| Compound | Space group | Theory | Remark | Pugh ratio (K/G) | Speed of longitudinal sound waves [km/s] | Speed of sound (transverse waves) [km/s] | Average elastic wave velocity vm [km/s] | Debye temp. [K] | Minimum lattice contribution to the thermal conductivity [W/m-K] |
|---|---|---|---|---|---|---|---|---|---|
| NiGe(BO3)2 | R-3 | r2SCAN+U | - | 1.73 | 8.42 | 4.81 | 5.35 | 777 | 2.4 |
| ordered BaIn0.5Ga1.5Sn2 | P-4m2 | DFT-r2SCAN | metallic, and in good metals electrons carry most of the heat | 3.31 | 3.15 | 1.46 | 1.65 | 161 | 0.36 |
| NiCr2V3(PO4)6 | P1 | r2SCAN+U | - | 2.67 | 8.20 | 4.10 | 4.60 | 604 | 1.8 |
| MnPd2Pt | P4/mmm | DFT-r2SCAN | metallic, and in good metals electrons carry most of the heat | 2.86 | 4.53 | 2.21 | 2.48 | 301 | 0.82 |